{"compound": "CrSn₂O₅", "space_group": "No. 2", "method": "r2SCAN+U", "D(EF) with spin-orbit interaction [per eV per atom]": 0.18}
{"compound": "La6SbS4", "space_group": "Cmcm", "method": "r2SCAN+rVV10", "D(EF) with spin-orbit interaction [per eV per atom]": 0.68}
{"compound": "YNi₅Sn₂", "space_group": "No. 71", "method": "r2SCAN", "D(EF) with spin-orbit interaction [per eV per atom]": 0.81}
{"compound": "LaY₂Au₂Zn₂Si₄", "space_group": "No. 71", "method": "r2SCAN", "D(EF) with spin-orbit interaction [per eV per atom]": 0.32}
{"compound": "Ir₂Al₅", "space_group": "No. 194", "method": "r2SCAN", "D(EF) with spin-orbit interaction [per eV per atom]": 0.09, "cohesive energy Ec including the spin-orbit interaction [eV/atom]": 5.19}
{"compound": "Ti₂Pt₉Ga", "space_group": "No. 123", "method": "r2SCAN", "D(EF) with spin-orbit interaction [per eV per atom]": 0.37}
{"compound": "Mg₇Rh₂Sn₂", "space_group": "No. 71", "method": "r2SCAN", "D(EF) with spin-orbit interaction [per eV per atom]": 0.32}
{"compound": "TaFe₄Ni₁₅", "space_group": "No. 123", "method": "r2SCAN", "D(EF) with spin-orbit interaction [per eV per atom]": 0.57, "cohesive energy Ec including the spin-orbit interaction [eV/atom]": 4.88}
{"compound": "Ba₂Ga₃Sn", "space_group": "No. 69", "method": "r2SCAN", "D(EF) with spin-orbit interaction [per eV per atom]": 0.29}
{"compound": "Pt₅B₂", "space_group": "No. 15", "method": "r2SCAN", "D(EF) with spin-orbit interaction [per eV per atom]": 0.33, "cohesive energy Ec including the spin-orbit interaction [eV/atom]": 5.60}
{"compound": "TaMnAl2", "space_group": "P4mm", "method": "r2SCAN", "D(EF) with spin-orbit interaction [per eV per atom]": 0.44, "cohesive energy Ec including the spin-orbit interaction [eV/atom]": 4.64}
{"compound": "Sr₂Pt₄Si₃Sb", "space_group": "No. 115", "method": "r2SCAN", "D(EF) with spin-orbit interaction [per eV per atom]": 0.41}